DFT results

r2SCAN+U gives tetragonal SrEuVO2Br2 (I4mm, #107) an O 2p orbital occupancy per atom of 5.1, an oxygen 2p band centre (filled states only, valence band top at zero) of -4.91 eV, a Br 4p orbital occupancy per atom of 5.5 and a bromine 4p band centre (filled states only, valence band top at zero) of -5.90 eV.